IrCo7Ni2 (C2/m) by GGA-PBEsol → V/N 10.9 Å³ per atom